First-principles data

intermetallic Ca₃CuAl₃ in C2/m, no. 12 by DFT-r2SCAN -> resistivity times mean free path along worst axis 34.2 ×10⁻¹⁶ Ω m²
Sc₂HfTiAs₄ (scandium hafnium titanium arsenide) in P2/m, no. 10 by DFT-r2SCAN (remark: metallic, and in good metals electrons carry most of the heat) -> bulk over shear modulus 1.49, longitudinal sound speed 5.42 km/s, transverse sound speed 3.23 km/s, mean sound speed 3.57 km/s, Debye temperature 395 K, minimum lattice thermal conductivity 0.91 W/(m K)
LaRh₆GeSi₃ in P6̄m2, no. 187 by DFT-r2SCAN -> electrons per atom (filled shells, La 5d) 2.2, band centre from the Fermi level (filled shells, La 5d) -3.10 eV, electrons per atom (filled shells, La 4f) 0.2, band centre from the Fermi level (filled shells, La 4f) -2.04 eV, electrons per atom (filled shells, Rh 4d) 8.4, band centre from the Fermi level (filled shells, Rh 4d) -2.87 eV
Sr₂BiZnO₅ (strontium bismuth zinc oxide) in Cmc2₁, no. 36 by DFT-r2SCAN -> resistivity times mean free path along worst axis 282 ×10⁻¹⁶ Ω m²
intermetallic Ag₂ZnAl₂ in C2/c, no. 15 by DFT-r2SCAN -> bulk modulus 96 GPa
C₈H₈N₂S in P1̄, no. 2 by r²SCAN+rVV10 -> hole mass (at 21° from [10−1]) 2.2 m_e, hole mass (at 9° from b) 6.8 m_e, hole mass (at 18° from [1−11]) 15 m_e
KLiBe₂As₂ (potassium lithium beryllium arsenide) in P3̄m1, no. 164 by r²SCAN with spin–orbit coupling -> valence spin splitting 0.00 meV, valence spin splitting coefficient α 0.00 eV Å, conduction spin splitting 0.00 meV, conduction spin splitting coefficient α 0.00 eV Å
KTl₂VF₆ (potassium thallium vanadium fluoride) in P2₁/c, no. 14 by r²SCAN+U -> electron density of states mass 12 m_e, effective density of conduction states at 300 K 1.1e+21 per cm³, distance to the next conduction band of its spin 0.00 eV, distance to the conduction bottom of the other spin 0.89 eV, hole mass 21 m_e, hole density of states mass 13 m_e
Pd₇GaTe₂ (palladium gallium telluride) in I4/mmm, no. 139 by DFT-r2SCAN -> colour CIELAB (L*) 82, colour CIELAB (a*) 3, colour CIELAB (b*) 7, colour CIELAB (C*) 7
Li₂CeN₂ (lithium cerium nitride) in P3̄m1, no. 164 by r²SCAN shifted to the HSE06 gap -> refractive index at 589 nm (across c) 2.94, refractive index at 589 nm (along c) 2.56
CsNa₂BiCl₆ (cesium sodium bismuth chloride) in R3, no. 146 by r²SCAN+rVV10 -> computed band gap 4.40 eV
Pd₈SiSb₂ in C2/m, no. 12 by DFT-r2SCAN -> elastic constant (C44) 35.2 GPa, elastic constant (C55) 21.8 GPa, elastic constant (C66) 32.5 GPa, elastic constant (C15) -18.7 GPa, elastic constant (C25) 13.6 GPa, elastic constant (C35) 11.7 GPa
Fr₂AgCl₄ (francium silver chloride) in P4/mmm, no. 123 by r²SCAN+rVV10 -> volume 39.3 Å³ per atom
K₃CeU₂Se₆ (potassium cerium uranium selenide) in C2/m, no. 12 by r²SCAN+rVV10 -> other spins edge below the valence band top 2.19 eV, other spins edge above the conduction band bottom 0.39 eV
InCrCl6 in C2 by r²SCAN+U+rVV10 -> formation energy -1.40 eV per atom
LiEuGaF₆ (lithium europium gallium fluoride) in P3̄1c, no. 163 by DFT-r2SCAN -> magnetisation 0.68 T